DFT results

We ran r2SCAN+U on the manganese tungsten oxide MnWO3 [#148] and found that its mean Bader atomic volume of manganese is 10.1 Å^3, its mean Bader atomic volume of tungsten is 11.2 Å^3 and its mean Bader atomic volume of oxygen is 12.5 Å^3.
When intermetallic HfRhIr2 [#123] is calculated with r²SCAN, the mean Bader atomic volume of hafnium is 11.1 Å^3, the mean Bader atomic volume of rhodium is 15.1 Å^3 and the mean Bader atomic volume of iridium is 17.4 Å^3.
We ran r²SCAN on VNi6Ir [Amm2] and found that its mean Bader atomic volume of vanadium is 8.8 Å^3, its mean Bader atomic volume of nickel is 10.8 Å^3 and its mean Bader atomic volume of iridium is 16.5 Å^3.
When intermetallic WMnCo [#74] is calculated with r²SCAN, the mean Bader atomic volume of tungsten is 15.6 Å^3, the mean Bader atomic volume of manganese is 10.3 Å^3 and the mean Bader atomic volume of cobalt is 11.4 Å^3.
When the barium platinum boride BaPt6B4 [#164] is calculated with r²SCAN, the mean Bader atomic volume of barium is 25.5 Å^3, the mean Bader atomic volume of platinum is 20.4 Å^3 and the mean Bader atomic volume of boron is 6.9 Å^3.
When KN2SO2F5 [#11] is calculated with r2SCAN+rVV10, the mean Bader atomic volume of potassium is 19.1 Å^3, the mean Bader atomic volume of nitrogen is 9.0 Å^3, the mean Bader atomic volume of sulfur is 3.5 Å^3, the mean Bader atomic volume of oxygen is 14.0 Å^3 and the mean Bader atomic volume of fluorine is 13.7 Å^3.
We ran r²SCAN on intermetallic ZrRhIrPt [#47] and found that its mean Bader atomic volume of zirconium is 11.3 Å^3, its mean Bader atomic volume of rhodium is 15.4 Å^3, its mean Bader atomic volume of iridium is 17.8 Å^3 and its mean Bader atomic volume of platinum is 17.8 Å^3.
When the zirconium vanadium germanide ZrV6Ge6 [#191] is calculated with r²SCAN, the mean Bader atomic volume of zirconium is 14.6 Å^3, the mean Bader atomic volume of vanadium is 11.0 Å^3 and the mean Bader atomic volume of germanium is 18.8 Å^3.
We ran r2SCAN+rVV10 on C5H3Cl2NS5 [#2] and found that its mean Bader atomic volume of carbon is 8.9 Å^3, its mean Bader atomic volume of hydrogen is 6.4 Å^3, its mean Bader atomic volume of nitrogen is 10.7 Å^3, its mean Bader atomic volume of sulfur is 25.6 Å^3 and its mean Bader atomic volume of chlorine is 28.6 Å^3.
When the copper gold germanide Cu2Au6Ge [#12] is calculated with r²SCAN, the mean Bader atomic volume of copper is 11.4 Å^3, the mean Bader atomic volume of gold is 18.2 Å^3 and the mean Bader atomic volume of germanium is 13.9 Å^3.
We ran r²SCAN on Pd3Pt2Au [P4/mmm] and found that its mean Bader atomic volume of palladium is 14.3 Å^3, its mean Bader atomic volume of platinum is 16.4 Å^3 and its mean Bader atomic volume of gold is 17.0 Å^3.
When NbVIrPt [Pmmm] is calculated with r²SCAN, the mean Bader atomic volume of niobium is 12.6 Å^3, the mean Bader atomic volume of vanadium is 9.8 Å^3, the mean Bader atomic volume of iridium is 18.9 Å^3 and the mean Bader atomic volume of platinum is 18.9 Å^3.